Computed values

PBE0 predicts that InTlCs2F6 (Fm-3m, cubic) has a calculated smallest direct gap of 6.355 eV.
PBEsol predicts that SnHfO4 (I4_1/a, tetragonal) has a calculated smallest direct gap of 3.091 eV.
PBE gives a sheet of WSTe a calculated smallest direct gap of 1.397 eV.
HSE06 gives a two-dimensional crystal of ordered W0.5Mo0.5S2 (uniaxially strained in-plane by -1.5%, normal to a shortest lattice vector) a calculated smallest direct gap of 2.275 eV.